DFT results

rev-vdW-DF2 gives CH$_2$CCC(ads) → CHCCC(ads) + H(ads) on the Ru(0001) surface a C-H distance in the transition state (breaking bond) of 1.50 Å, a magnitude of the transition state's imaginary frequency (rigid slab) of 845 cm-1, a net Bader charge on the adsorbate in the transition state of -0.97 e and a zero-point correction to the forward barrier of -0.15 eV.
rev-vdW-DF2 on r2SCAN+rVV10 geometries predicts that one CH4 molecule in organosilicate glass (SiCOH) with two methyl groups to three Si (modelled as Si27C18O45H54) (at one cell's bottleneck, centred 1.98 Å from the nearest atom of the undisturbed glass, closest contact H to H 2.02 Å) (remark: not checked against measurements; the glass is a bond-switching model; one of the path's saddles is unconfirmed, so the barrier may be too low) has a barrier to permeation (highest point of the easiest path through the glass, relative to the free gas) of 0.05 eV and a barrier to diffusion (highest point of the easiest path through the glass, relative to the lowest site) of 0.29 eV.
RPBE//r2SCAN+rVV10 predicts that the removal of one surface atom as AlBr3(g) on initially bare Al(110), after adsorbing 17.8 Br per nm² (0.90 nm² cell) (remark: not checked against measurements; a rebuilt layer, which a real surface needn't reach; an upper bound) has a removal energy (at the easiest site found, with any ligands taken from the surface) of -3.51 eV.
ωB97M-V//PBE0-D3(BJ) gives the gas-phase reaction As(vinyl)Cl2 → AsCl2 + vinyl (remark: not checked against measurements) a bond dissociation enthalpy at 298 K of 291.9 kJ/mol, a Gibbs energy of reaction at 298 K and 1 bar of 239 kJ/mol, a Gibbs energy of reaction at 500 K and 1 bar of 203 kJ/mol and a Gibbs energy of reaction at 700 K and 1 bar of 167 kJ/mol.
RPBE//rev-vdW-DF2 gives the surface reaction HI* + O* → OH* + I* on the W(110) surface an activation barrier from the separately adsorbed reactants of 0.26 eV.
r2SCAN predicts that an O atom (bonded to 2 In and 1 Ga at 1.82 to 2.15 Å) in low-density a-InGaZnO$_4$ (ρ = 5.24 g/cm³) (defect-free, quenched sample 5) (remark: such values missed their lab check; a learned potential made the glass) has a quadrupole coupling C_Q of ¹⁷O of 4.07 MHz and a field-gradient asymmetry η of 0.31.
PBE0-D3(BJ)//ωB97X-D3(BJ) predicts that the gas-phase dissociation Ir(allyl)(CO)3 → Ir(CO)3 + allyl (remark: not checked against measurements) has a bond dissociation energy at 0 K of 2.79 eV.
r2SCAN+rVV10 gives the etch step (*O)Si(CH3)3 + FNO(g) → (*O)SiF(CH3)2 + CH3(NO)(g) (FNO replacing CH3) on α-cristobalite SiO2(101) with 2.4 OSiMe3 and 2.4 OH per nm² (1.63 nm² cell) a Si-F distance at the transition state (a bond that the reaction forms) of 1.80 Å, a C-N distance at the transition state (a bond that the reaction forms) of 2.26 Å, a F-N distance at the transition state (a bond that the reaction breaks) of 2.07 Å, a Si-C distance at the transition state (a bond that the reaction breaks) of 2.14 Å and a lower bound on the transition state's imaginary frequency of 122 cm-1.
PBE0-D3(BJ) on r2SCAN+rVV10 geometries predicts that the reaction Al-O + HBr → Al-Br + H-O of one molecule with one Al-O bond in Al$_2$O$_3$ (amorphous) (at one 1.77 Å bond picked for a low transition state, with the attacked Al bonded to 4 O, and the leaving O to 3 Al at angles of 91° and 138° to the bond) (remark: a learned potential made the glass) has a theoretical gap of the cell at Γ (before the molecule comes) of 6.23 eV.
r2SCAN gives slip by 1/2[1-10] on (111) in InSb (F-43m) (in the glide set) a slip vector length of 4.635 Å.
r2SCAN predicts that (22-41)[1-100] symmetric tilt grain boundary in hcp Hf (remark: not checked against measurements) has a work of cleaving the perfect crystal on the boundary's planes of 4.13 J/m².
rev-vdW-DF2 predicts that the Si-terminated (112) slab of tetragonal WSi$_2$ with Cl substituted at one Si site 2.5 Å below the surface (remark: metastable, as a structure with a displaced host atom lies over 1 eV lower) has a height of Cl above the clean surface's top atoms of -2.48 Å, a displacement of Cl from the lattice site of 0.04 Å, a distance from Cl to the nearest W of 2.55 Å, a distance from Cl to the nearest Si of 2.69 Å, a Bader charge of Cl of -0.67 e and a largest displacement of a host atom of 0.41 Å.
RPBE on r2SCAN geometries gives an added Ti atom in a-TiSi (relaxed from the largest voids, mean over sites) (remark: not checked against measurements; a learned potential made the glass) a solution energy (against bulk Ti) of -0.16 eV.
optB86b-vdW on r2SCAN geometries predicts that a Sn dopant on an Al site (Sn$_{Al}$) in Al1 Ru1 (#221) (remark: not checked against measurements) has a solution energy (against bulk Sn and bulk Al) of 1.27 eV.
HSE06 predicts that O-vacancy defect near the interface of an amorphous SiO$_2$ film on amorphous InGaZnO$_4$ (5.4 Å into the amorphous InGaZnO4 from interface 1, at a site bonded to 2 Ga + 1 In + 1 Zn) (remark: one site in one model; shallow levels aren't counted; a lower structure may be missing) has a stable charge across the gap of amorphous InGaZnO4 of 2 e.
unimolecular rate theory on ωB97M-V//PBE0-D3(BJ) gives gaseous N2H4 (10 Pa in 100 Pa of N2) (remark: this method missed its lab check on main-group rates; faster routes may be missing) a log10 of an upper bound on the total one-step unimolecular decomposition rate in s⁻¹ (100 °C) of -24.6, a log10 of an upper bound on the total one-step unimolecular decomposition rate in s⁻¹ (200 °C) of -16.7, a log10 of an upper bound on the total one-step unimolecular decomposition rate in s⁻¹ (300 °C) of -11.6, a log10 of an upper bound on the total one-step unimolecular decomposition rate in s⁻¹ (400 °C) of -8.0 and a temperature at which an upper bound on the total one-step unimolecular decomposition rate reaches 0.01 s⁻¹ of 695 °C.
PBE0-D3(BJ) on r2SCAN+rVV10 geometries gives one CO molecule in methylated silica glass (SiCOH) with three Si atoms per methyl group (simulation cell Si$_{30}$C$_{10}$O$_{55}$H$_{30}$) (at one cell's bottleneck, centred 0.71 Å from the nearest atom of the undisturbed glass, closest contact C to H 2.41 Å) (remark: not checked against measurements; the glass is a bond-switching model; the gas only turns or shifts at the saddle; a lower path may be missing) a barrier to permeation (highest point of the easiest path through the glass, relative to the free gas) of 0.50 eV and a barrier to diffusion (highest point of the easiest path through the glass, relative to the lowest site) of 0.77 eV.
ωB97M-V//ωB97X-D3(BJ) predicts that gaseous RuHCl (name: chlorohydridoruthenium) (remark: not checked against measurements) has an anion vertical detachment energy of 2.42 eV.
r2SCAN+rVV10 predicts that MoO2Cl2 adsorbed on a full inhibitor layer of benzotriazole (bound by benzotriazole → C6H5N3*; 2.0 per nm²) on clean Mo(110) (1.54 nm² cell) (remark: not checked against measurements) has a molecular adsorption energy (negative if bound) of -3.21 eV.
HSE06-D3(BJ)//r2SCAN+rVV10 gives the etch step (*C)SiH3 + H(g) → *CH + SiH3(g) (H• breaking the last Si-C back bond, from the C side; once the site has reacted with 2 H2) on 4H-SiC(0001) with a single hydrogen atom chemisorbed on each first-layer Si atom (0.98 nm² cell) (remark: may include the relief of strain in an etched pit; on the hexagonally stacked one of this polytype's two terraces) a theoretical gap of the thin slab with its surface states (after the step, with any gaseous product gone) of 3.41 eV, a highest occupied level of the slab (after the step, with any gaseous product gone, relative to vacuum) of -6.42 eV and a lowest unoccupied level of the slab (after the step, with any gaseous product gone, relative to vacuum) of -3.01 eV.
r2SCAN gives an O atom (bonded to 3 In and 1 Zn; 3.22 Å from the defect) at an O vacancy holding one H (charge +1; as H on metal; the missing O was bonded to 2 In, 1 Ga and 1 Zn; nearest metals In at 2.1 Å, Ga at 2.1 Å, In at 2.2 Å, Zn at 2.4 Å and Zn at 3.4 Å) in a-InGaZnO (In:Ga:Zn = 4:1:1) (remark: not checked against measurements; a learned potential made the glass; without the cell's charged background, about 0.2 eV higher per unit of positive charge; with the core hole its sign may differ) an initial-state O 1s binding-energy shift (relative to its element's mean in the defect-free film) of 0.30 eV and an initial-state O 1s binding-energy shift (relative to the same atom without the defect) of -0.13 eV.
a collision-limit estimate on CCSD(T)//PBE0-D3(BJ) gives the gas-phase reaction GaMe2(NEtMe) → GaMe2 + NEtMe (remark: not checked against measurements) a log10 of an upper bound on the high-pressure rate constant in s⁻¹ (200 °C) of -18.5, a log10 of an upper bound on the high-pressure rate constant in s⁻¹ (300 °C) of -11.9 and a log10 of an upper bound on the high-pressure rate constant in s⁻¹ (400 °C) of -7.2.
HSE06 on r2SCAN geometries gives an O atom (bonded to 3 Ga; 3.79 Å from the defect) (the higher in coupling of 2 such) at interstitial H (charge -1; as H on metal; nearest metals Ga at 1.6 Å, Ga at 2.0 Å, Ga at 2.7 Å, Ga at 2.8 Å and Ga at 3.2 Å) in a-Ga$_2$O$_3$ (remark: such values missed their lab check; a learned potential made the glass; usually not the lowest form at this charge) a quadrupole coupling C_Q of ¹⁷O of 5.89 MHz.
ωB97X-D3(BJ) predicts that the gas-phase ligand exchange Ni(CH2CHCH2)Cp + Al(CH3)2Cl → NiCpCl + Al(CH2CHCH2)(CH3)2 (remark: spin-contaminated) has a transition-state entropy at 298 K and 1 bar (relative to the separated reactants, singlet path, step 1 of 2) of -193.1 J/(mol K) and a zero-point contribution to the transition-state enthalpy (relative to the separated reactants, singlet path, step 1 of 2) of 1.8 kJ/mol.